crystal & space group & system & functional & remark & result \\
\hline
tetragonal HfZr$_{4}$N$_{5}$ & No. 87 & - & r2SCAN & - & elastic shear modulus 157 GPa; E-modulus 393 GPa \\
TmAgSe2 & P212121 & - & HSE06 with spin-orbit coupling where it matters, averaged at 300 K, over all directions & without spin-orbit coupling & average hole effective mass (HSE06) 0.55 m0 \\
monoclinic BaSr(TeO$_{3}$)$_{2}$ & No. 4 & - & G0W0@r2SCAN & - & calculated G₀W₀ quasiparticle band gap 5.98 eV \\
monoclinic BaNd$_{2}$Ir$_{2}$H$_{12}$Te & No. 11 & (110) surface plane & r2SCAN & - & E$_{surf}$ 0.34 J/m² \\